1. Ba4 C2 Cu1 Na1 O10 (space group I-42m), neutral Ba vacancy defect, 36-atom cell: HSE mean outward shift of the defect site's first shell of neighbours 0.235 Å, largest shift of a host atom 0.442 Å